Calculated properties

| Crystal | Space group | Method | DOS within ~0.4 eV of EF [states/eV per atom] |
|---|---|---|---|
| Au₂Cu₁₃ | P1̄, No. 2 | r2SCAN-L | 0.292 |